Computed values

PBE run on Fe (space group Fm-3m) (remark: doubtful) finished: density of electronic states g(E) within roughly 0.2 eV on either side of the Fermi level = 1.708 states/eV per atom, avg. Fermi velocity v_F = 3.593 10⁵ m/s, polycrystalline shear modulus in the Voigt-Reuss-Hill approximation = 177.7 GPa, Hill-averaged Young's modulus = 441.8 GPa, second-order elastic constant C11 = 428.4 GPa, second-order elastic constant C12 = 216.0 GPa [expt.: Fe (Im-3m): Young's modulus 197 GPa (298 K); Fe (bcc, Im-3m): shear modulus 81 GPa]
PBEsol run on Zr2CN (space group R-3m, No. 166), under biaxial strain of -1% in the (0001) plane finished: density of electronic states g(E) within roughly 0.2 eV on either side of the Fermi level = 0.251 states/eV per atom, avg. Fermi velocity v_F = 8.128 10⁵ m/s, E_strain = 4.112 meV per atom, average in-plane stress (tensile positive) = -5.391 GPa
LDA run on GaB2N2As (space group P3m1, No. 156), pressure: 5 GPa finished: density of electronic states g(E) within roughly 0.2 eV on either side of the Fermi level = 0.042 states/eV per atom
PW91 run on C15 ZrV2 finished: density of electronic states g(E) within roughly 0.2 eV on either side of the Fermi level = 1.828 states/eV per atom